Compound, Symmetry, Case, expt., Method, Result
tetragonal CoPd₈, "I4/mmm, tetragonal", -, -, DFT (r2SCAN), formation enthalpy 0.0 eV per atom
half-Heusler LaPdBi, -, -, -, hybrid DFT (HSE06), calculated Eg^dir 0.96 eV
cubic MoCr₂₂C₆, "Fm3̄m, cubic", -, -, DFT (r2SCAN), calculated energy band gap 0.0 eV
monoclinic Mg₂O(SO₄), "C2/m, monoclinic", (100) face, -, DFT (r2SCAN), γ_surf 0.5 J m⁻²
orthorhombic Mn₂Ir, "Cmcm, orthorhombic", -, -, DFT (r2SCAN), bulk modulus B0 157 GPa
trigonal Zr₂CoCuSn₂(101̄3) surface, "P3m1, trigonal", -, -, DFT (r2SCAN), γ_surf 1.7 J m⁻²
orthorhombic Al₄SiC₄, "Pnma, orthorhombic", -, -, "diffusion Monte Carlo on cohesion (with LDA's fixed nodes, against r2SCAN)", DMC correction to the cohesive energy -0.03 eV per atom
β-magnesium sulphate, -, -, "MgSO4 (phase not stated): static permittivity = 8.2 (293 K, at 500 kHz)", DFT (r2SCAN), static relative permittivity 8
triclinic Ca₂TiSnGe₂O₁₀, "P1̄, triclinic", -, -, DFT (r2SCAN), formation enthalpy -2.6 eV per atom
Bi2Pt2O7, Fd-3m, -, -, hybrid DFT (HSE06), magnetic moment 0.0 μ_B/atom
rhombohedral CsYTe₃O₈, "R3̄, rhombohedral", -, -, r2SCAN+rVV10, bulk modulus B0 45 GPa
tetragonal Sr₁₆Fe₁₆O₄₇, "I4/mmm, tetragonal", -, -, PBEsol+DMFT at 600 K, proportion of states on the magnetic ions at that gap's poorer edge 0.00 %